Simulation summary

* Cs₂F₆GaRb (space group Fm-3m, no. 225): r²SCAN shifted to the HSE06 gap RI (long-wavelength limit) 1.49, clamped-ion dielectric permittivity ε(∞) 2.21, refractive index at 589 nm 1.50, ν_d 93, direct absorption onset at α = 1 μm⁻¹ 8.81 eV, calculated absorption onset energy minus bandgap 0.31 eV